Simulation summary

Q: What does HSE06 give for BaF6Ge [R-3m]?
A: The complexity factor of the electrons in HSE06 is 1, the electron mass in HSE06, in the lightest direction is 0.58 mₑ, the electron mass in HSE06, in the heaviest direction is 0.62 mₑ, the assured complexity factor of the electrons in HSE06 is 1, the assured density-of-states mass of the electrons in HSE06 is 0.58 mₑ and the least vertical distance from the electrons' band to the next, near its edge, in HSE06, up to 5 eV is 3.36 eV.

Q: What does HSE06 give for InGe3Te [P63mc]?
A: The complexity factor of the electrons in HSE06 is 1.5, the electron mass in HSE06, in the lightest direction is 0.07 mₑ, the electron mass in HSE06, in the heaviest direction is 1.16 mₑ, the least vertical distance from the electrons' band to the next, near its edge, in HSE06 is 0.00 eV, the assured complexity factor of the electrons in HSE06 is 1.5 and the assured density-of-states mass of the electrons in HSE06 is 0.13 mₑ.

Task: estimate the HSE06 result for CsGaS2-mC16.
Answer: complexity factor of the electrons in HSE06 1.1, electron mass in HSE06, in the lightest direction 0.33 mₑ, electron mass in HSE06, in the heaviest direction 0.72 mₑ, least vertical distance from the electrons' band to the next, near its edge, in HSE06 0.32 eV, assured complexity factor of the electrons in HSE06 1 and assured density-of-states mass of the electrons in HSE06 0.33 mₑ

Q: What does HSE06 give for GaAlGe2Si4Te2 [R3m]?
A: The complexity factor of the electrons in HSE06 is 13.1, the electron mass in HSE06, in the lightest direction is 0.29 mₑ, the electron mass in HSE06, in the heaviest direction is 8.65 mₑ, the least vertical distance from the electrons' band to the next, near its edge, in HSE06 is 0.05 eV, the assured complexity factor of the electrons in HSE06 is 13.1 and the assured density-of-states mass of the electrons in HSE06 is 2.37 mₑ.

Q: What does HSE06 give for HgGa2Si2Se2 [R-3m]?
A: The complexity factor of the electrons in HSE06 is 4.9, the electron mass in HSE06, in the lightest direction is 0.28 mₑ, the electron mass in HSE06, in the heaviest direction is 0.32 mₑ, the least vertical distance from the electrons' band to the next, near its edge, in HSE06 is 0.31 eV, the assured complexity factor of the electrons in HSE06 is 1.8 and the assured density-of-states mass of the electrons in HSE06 is 0.35 mₑ.

Task: estimate the HSE06 result for GePtS [P213].
Answer: complexity factor of the electrons in HSE06 3.7, electron mass in HSE06, in the lightest direction 1.94 mₑ, electron mass in HSE06, in the heaviest direction 1.94 mₑ, least vertical distance from the electrons' band to the next, near its edge, in HSE06 0.03 eV, assured complexity factor of the electrons in HSE06 3.7 and assured density-of-states mass of the electrons in HSE06 4.13 mₑ

Task: estimate the HSE06 result for CaGa2P2 [R-3m].
Answer: complexity factor of the electrons in HSE06 9.7, electron mass in HSE06, in the lightest direction 0.25 mₑ, electron mass in HSE06, in the heaviest direction 1.27 mₑ, least vertical distance from the electrons' band to the next, near its edge, in HSE06 0.64 eV, assured complexity factor of the electrons in HSE06 9.7 and assured density-of-states mass of the electrons in HSE06 1.54 mₑ

Q: What does HSE06 give for PSi [P63/mmc]?
A: The complexity factor of the electrons in HSE06 is 16.4, the electron mass in HSE06, in the lightest direction is 0.25 mₑ, the electron mass in HSE06, in the heaviest direction is 1.99 mₑ, the least vertical distance from the electrons' band to the next, near its edge, in HSE06 is 0.00 eV, the assured complexity factor of the electrons in HSE06 is 16.4 and the assured density-of-states mass of the electrons in HSE06 is 2.26 mₑ.